First-principles data

PBE+D3(BJ) gives a sheet of In3TeSeS in Cm (3 layers) (remark: doubtful) an ionization energy of 5.20 eV.
HSE06@PBE gives a (100) slab of GaAl$_{2}$Sb$_{2}$As in Imm2 (4.3-Å-thick slab) an ionization energy of 5.58 eV.
PBE gives a two-dimensional crystal of Sn$_{3}$SeS$_{2}$O$_{3}$ (remark: doubtful) an ionization energy of 6.66 eV.
PBE predicts that the (11-20) surface of InGaPSb in R3m (4.3 Å film) has an ionization energy of 5.20 eV.